{"formula": "Cr4CP3", "sg": "C2", "case": "pressurized to 8 GPa", "xc": "PBEsol+DMFT", "largest paramagnetic-state d-shell local moment at long times [Bohr magnetons]": 0.238, "largest unscreened (instantaneous) d-shell local moment [Bohr magnetons]": 1.904, "quasiparticle mass renormalization": 1.260}